r2SCAN gives an In atom (bonded to 5 O; to 6 O without the defect; 2.41 Å from the defect) at an O vacancy holding one H (charge +1; as H on metal; the missing O was bonded to 2 In and 2 Zn; nearest metals Zn at 1.9 Å, In at 2.0 Å, In at 2.4 Å, Zn at 2.5 Å and Zn at 3.8 Å) in amorphous InGaZnO4 (remark: such values missed their lab check, which had only other elements; a learned potential made the glass; the sign means little, as η is near 1) a ¹¹⁵In NQCC (C_Q) of -243 MHz and an asymmetry parameter η of the electric field gradient tensor of 0.96.